trigonal Ga₂BP₃ (space group P3m1), neutral missing P atom (next to 3 B and 1 Ga), 24-atom cell | DFT (PBEsol) | net spin magnetic moment per cell 1 μ_B | max. atomic spin moment ms 0.203 μ_B
orthorhombic YAlGeO₅ (space group Pbam), N-for-O substitution (next to 2 Ge), 1 in 20 | DFT (LDA) | net spin magnetic moment per cell 1.002 μ_B | max. atomic spin moment ms 0.411 μ_B
CaMnGe2O7 (space group C2), neutral O vacancy (site 2 of 4), 33-atom cell | TASK | net spin magnetic moment per cell 9 μ_B | max. atomic spin moment ms 3.778 μ_B
rhombohedral In₆AlP₆As (space group R3m), neutral missing In atom (site 4 of 6), 42-atom cell | r2SCAN+D3(BJ) (remark: doubtful: the moment doesn't fit the electron count, so bands are partly filled on this k-mesh) | net spin magnetic moment per cell 2.111 μ_B | max. atomic spin moment ms 0.474 μ_B
rhombohedral RbCrSe₂ (space group R-3m), neutral Cr interstitial, 28-atom cell | DFT (r2SCAN) | net spin magnetic moment per cell 21 μ_B | max. atomic spin moment ms 3.191 μ_B
orthorhombic Ba₃SiCl₂ (space group Immm), neutral missing Cl atom, 30-atom cell | DFT (PBEsol) (remark: doubtful: the moment doesn't fit the electron count, so bands are partly filled on this k-mesh) | net spin magnetic moment per cell 0.869 μ_B | max. atomic spin moment ms 0.028 μ_B
Mg3Cd4S6Se (space group Cm), As substituting for S (site 2 of 6), 1 in 12 | DFT (PBEsol) (remark: doubtful: it relaxed to a cell whose proportions differ from the given one's by over 8%) | net spin magnetic moment per cell 1 μ_B | max. atomic spin moment ms 0.387 μ_B
rhombohedral NaSr₃TaO₆ (space group R-3c), neutral missing Na atom, 44-atom cell | DFT (PBEsol) | net spin magnetic moment per cell 1 μ_B | max. atomic spin moment ms 0.120 μ_B
triclinic H₄CdCN₂OCl₂ (space group P-1), P-for-O substitution, 1 in 4 | rVV10 | net spin magnetic moment per cell 1 μ_B | max. atomic spin moment ms 0.257 μ_B
cubic Ba₂LuTaO₆ (space group Fm-3m), Mo-for-Ta substitution, 1 in 4 | DFT (r2SCAN) | net spin magnetic moment per cell 1 μ_B | max. atomic spin moment ms 0.608 μ_B
hexagonal TaMoRh₃Co₃ (space group P-6m2), neutral Rh on the Co site, 24-atom cell | hybrid DFT (HSE06) (remark: doubtful) | net spin magnetic moment per cell 13.79 μ_B
chalcopyrite CuGaS₂, Au-for-Ga substitution, 12.5% Au | DFT (LDA) (remark: doubtful) | net spin magnetic moment per cell 0.002 μ_B
calcite-type FeBO₃, Sn-for-Fe substitution, 1 in 8 | DFT (PBEsol) (remark: doubtful: the moment doesn't fit the electron count, so bands are partly filled on this k-mesh) | net spin magnetic moment per cell 4.347 μ_B | max. atomic spin moment ms 3.830 μ_B
chalcopyrite CuAlS₂, Fe-for-Cu substitution, 1 in 8 | PBEsol+SOC | net spin magnetic moment per cell 2.999 μ_B | max. atomic spin moment ms 2.570 μ_B | maximum absolute local orbital moment 0.122 μ_B
rhombohedral SrCaPI (space group R3m), La-for-Ca substitution, 1 in 7 | DD-RSH-CAM (remark: doubtful) | net spin magnetic moment per cell 0.250 μ_B | max. atomic spin moment ms 0.035 μ_B
spinel Mg₂VO₄, Re-for-Mg substitution, 1 in 8 | hybrid DFT (HSE06) (remark: doubtful) | net spin magnetic moment per cell 3 μ_B | max. atomic spin moment ms 2.251 μ_B
monoclinic RuAsSe (space group P2₁/c), Br-for-Se substitution, 1 in 12 | BEEF-vdW | net spin magnetic moment per cell 1 μ_B | max. atomic spin moment ms 0.314 μ_B
cubic perovskite BaSnO₃, B-for-Sn substitution, 1 in 8 | BEEF-vdW (remark: doubtful: the cell isn't fully relaxed) | net spin magnetic moment per cell 0.000 μ_B | max. atomic spin moment ms 0.000 μ_B
hexagonal diamond Si (space group P6₃/mmc), substitutional Au, 1 in 48 | r2SCAN+rVV10 | net spin magnetic moment per cell 1 μ_B | max. atomic spin moment ms 0.081 μ_B
rhombohedral Ca₃CoMnO₆ (space group R-3c), neutral Co on the Mn site, 44-atom cell | r2SCAN+rVV10 | net spin magnetic moment per cell 26 μ_B | max. atomic spin moment ms 2.970 μ_B
orthorhombic La₂CuO₄, Co-for-Cu substitution, 1 in 4 | hybrid DFT (HSE06) | net spin magnetic moment per cell 2 μ_B | max. atomic spin moment ms 2.573 μ_B
InGaAl2P4 (space group Pmm2), Ru substituting for Ga, 1 in 4 | GAM | net spin magnetic moment per cell 0.998 μ_B | max. atomic spin moment ms 0.485 μ_B
inverse spinel CuGa₂O₄ (space group Imma), Si-for-Ga substitution (4-fold site), 1 in 8 | DFT (r2SCAN) | net spin magnetic moment per cell 3 μ_B | max. atomic spin moment ms 0.607 μ_B
rhombohedral GaAl₅N₅P (space group R3), C-for-N substitution (site 2 of 3), 1 in 10 | DFT (PBEsol) (remark: doubtful: the moment doesn't fit the electron count, so bands are partly filled on this k-mesh) | net spin magnetic moment per cell 0.670 μ_B | max. atomic spin moment ms 0.137 μ_B